Simulation summary

- wurtzite gallium(III) nitride, interstitial P, neutral charge state with 1 unpaired electron: r2SCAN + T-matrix (remark: not checked against measurements; leaves out scattering by the defect's spin or reorientation) lowest resonant phonon-scattering frequency (sharp or broad, from the scattering phase shifts) 3.6 THz
- zinc-blende boron phosphide (space group F-43m), As-for-B substitution, zero net charge: r2SCAN + T-matrix (remark: not checked against measurements; rough, as its electronic state depends on the k-points) lowest resonant phonon-scattering frequency (sharp or broad, from the scattering phase shifts) 3.5 THz